| compound | system | theory | remark | highest occupied state relative to that of the ferroelectric Pca2_1 phase (anion alignment) [eV] | CBM position referenced to the CBM of the polar Pca21 phase, using anion alignment [eV] |
|---|---|---|---|---|---|
| Ce-doped tetragonal Hf0.25Zr0.75O2 (P42/nmc) with 3.12% of the cation sites substituted | zero external stress, random alloy modelled by one Zr24Hf7CeO64 SQS | HSE06 on r²SCAN+rVV10 geometries | not checked against measurements | -0.21 | 0.10 |
| tetragonal (P42/nmc) phase of HfO2 doped with Fe on 18.8% of cation sites, with 4.69% of the O sites vacant for charge compensation | zero external stress, random alloy modelled by one Hf26Fe6O61 SQS | HSE06 on r²SCAN+rVV10 geometries | not checked against measurements; the tetragonal cell is distorted, and is tetragonal only on average | 0.01 | 0.19 |
| antipolar orthorhombic (Pbca) Hf0.5Zr0.5O2 with La on 12.5% of the cation sites, Ti on 6.25% of the cation sites and compensating vacancies on 3.12% of the O sites | stress-free, one quasi-random Hf13Zr13La4Ti2O62 cell | HSE06 on r²SCAN+rVV10 geometries | not checked against measurements | -0.01 | 0.38 |
| non-polar orthorhombic (Pbcn) HfO2 with Al on 18.8% of the cation sites and compensating vacancies on 4.69% of the O sites | stress-free, one quasi-random Hf26Al6O61 cell | HSE06 on r²SCAN+rVV10 geometries | not checked against measurements; the polar phase is strongly distorted | -0.27 | -0.24 |